According to DFT (PBEsol), Zr substituting for Cu in Cu2ZnSnSe4 in I-42m (1 in 10) has a substitution energy of -0.63 eV.